First-principles data

Crystal  Space group  Case  Functional  Result  experiment
scheelite hafnium germanate  -  +3% biaxial strain in the (001) plane  DFT-PBEsol  lattice parameter a 4.988 Å; c 10.20 Å; crystal density 8.248 g/cc; average nearest-neighbour interatomic distance 1.866 Å; shortest center-to-vertex distance in the Ge coordination polyhedron 1.804 Å; longest Ge–X distance (X = first-shell neighbor) 1.804 Å  unstrained HfGeO4 (scheelite, I41/a): a = 4.849 Å (X-ray diffraction)
ZnSnCl6  R-3, no. 148  -  DFT-PBE  lattice parameter a 6.323 Å; c 16.95 Å; crystal density 3.367 g/cc; average nearest-neighbour interatomic distance 2.494 Å  -
ZrPtSi2  Pmc2_1, no. 26  -1% uniaxial strain along [010]  DFT-PBEsol  lattice parameter a 3.067 Å; b-axis lattice constant 6.851 Å; c 6.164 Å; crystal density 8.782 g/cc; average nearest-neighbour interatomic distance 2.547 Å; shortest center-to-vertex distance in the Si coordination polyhedron 2.459 Å  -
GaAl4P4As  R3m, no. 160  at 4 GPa  DFT-r2SCAN  lattice parameter a 3.844 Å; c 47.08 Å; crystal density 3.113 g/cc; average nearest-neighbour interatomic distance 2.344 Å; shortest center-to-vertex distance in the P coordination polyhedron 2.335 Å; longest P–X distance (X = first-shell neighbor) 2.347 Å  -